Simulation summary

Q: What does PET-OMAD-S (machine-learned potential) give for YInAl2As4 (P4/mmm)?
A: The V/N is 21.1 Å3/atom.

Q: What does PBEsol give for CoNi4Si10 (R-3m) (-1% uniaxial strain along [0001])?
A: The V/N is 12.8 Å3/atom.

Q: What does MACE-MPA-0 (machine-learned potential) give for NbW2Mo3C6 (P3m1) (+1.5% uniaxial strain along [11-20])?
A: The V/N is 10.6 Å3/atom.

Q: What does MACE-MPA-0 (machine-learned potential) give for ordered Sn₀.₅Ge₀.₅O₂ (#88)?
A: The V/N is 10.7 Å3/atom.